Simulation summary

r2SCAN gives ZnMo2O7 in P21 a maximum electromechanical coupling coefficient k_t² of 3.9 %, a largest d33 over all crystal orientations of 9.2 pC/N, a largest e33 over all crystal orientations of 0.26 C/m2, a largest transverse piezoelectric stress coefficient e31,f of a film clamped in plane of 0.35 C/m2, a largest g33 over all crystal orientations of 138.5 mV m/N and a largest ratio of the squared effective piezoelectric coefficient e31,f to the absolute permittivity of 1.9 GPa. r2SCAN predicts that La(IO₃)₃ in Cc, monoclinic has a maximum electromechanical coupling coefficient k_t² of 7.3 %, a largest d33 over all crystal orientations of 13.4 pC/N, a largest e33 over all crystal orientations of 0.75 C/m2, a largest transverse piezoelectric stress coefficient e31,f of a film clamped in plane of 0.39 C/m2, a largest g33 over all crystal orientations of 119.9 mV m/N and a largest ratio of the squared effective piezoelectric coefficient e31,f to the absolute permittivity of 1.3 GPa. r2SCAN predicts that La₁₀Bi₈O₂₇ in P1, triclinic has a maximum electromechanical coupling coefficient k_t² of 1.4 %, a largest d33 over all crystal orientations of 4.5 pC/N, a largest e33 over all crystal orientations of 0.44 C/m2, a largest transverse piezoelectric stress coefficient e31,f of a film clamped in plane of 0.15 C/m2, a largest g33 over all crystal orientations of 31.9 mV m/N and a largest ratio of the squared effective piezoelectric coefficient e31,f to the absolute permittivity of 0.2 GPa. r2SCAN+rVV10, with HSE06's ε∞ predicts that Ca₄MnTe₅ in I4̄, tetragonal has a maximum electromechanical coupling coefficient k_t² of 2.9 %, a largest g33 over all crystal orientations of 297.2 mV m/N, a largest ratio of the squared effective piezoelectric coefficient e31,f to the absolute permittivity of 1.6 GPa and a maximum thickness-shear electromechanical coupling coefficient k² of 12.7 %. r2SCAN, with HSE06's ε∞ gives YZr₅O₁₂ in P1, triclinic a maximum electromechanical coupling coefficient k_t² of 1.2 %, a largest g33 over all crystal orientations of 33.2 mV m/N, a largest ratio of the squared effective piezoelectric coefficient e31,f to the absolute permittivity of 12.3 GPa and a maximum thickness-shear electromechanical coupling coefficient k² of 7.1 %. r2SCAN+rVV10 gives Cs₂Te₃ in Cmc2₁, orthorhombic a maximum electromechanical coupling coefficient k_t² of 7.7 %, a largest d33 over all crystal orientations of 20.1 pC/N, a largest e33 over all crystal orientations of 0.50 C/m2, a largest transverse piezoelectric stress coefficient e31,f of a film clamped in plane of 0.25 C/m2, a largest g33 over all crystal orientations of 165.0 mV m/N and a largest ratio of the squared effective piezoelectric coefficient e31,f to the absolute permittivity of 0.7 GPa. r2SCAN predicts that KSnAs in P6₃mc, hexagonal has a maximum electromechanical coupling coefficient k_t² of 1.1 %, a largest d33 over all crystal orientations of 4.9 pC/N, a largest e33 over all crystal orientations of 0.23 C/m2, a largest transverse piezoelectric stress coefficient e31,f of a film clamped in plane of 0.16 C/m2, a largest g33 over all crystal orientations of 48.6 mV m/N and a largest ratio of the squared effective piezoelectric coefficient e31,f to the absolute permittivity of 0.3 GPa. r2SCAN predicts that Mg₂CdS₃ in Cmc2₁, orthorhombic has a maximum electromechanical coupling coefficient k_t² of 4.3 %, a largest d33 over all crystal orientations of 10.5 pC/N, a largest e33 over all crystal orientations of 0.52 C/m2, a largest transverse piezoelectric stress coefficient e31,f of a film clamped in plane of 0.49 C/m2, a largest g33 over all crystal orientations of 141.1 mV m/N and a largest ratio of the squared effective piezoelectric coefficient e31,f to the absolute permittivity of 3.5 GPa.